First-principles data

| formula | space group | case | method | result |
|---|---|---|---|---|
| Zr$_4$Al$_2$SbP | Pm | under biaxial strain of +1.5% in the (001) plane | MACE-MPA-0 (machine-learned potential) | volume 19.7 Å³/atom |
| PtCuGe$_2$ | Pnnm | - | PET-OMat-S (machine-learned potential) | lowest optical phonon at the zone centre (negative if imaginary) 46.83 cm⁻¹ |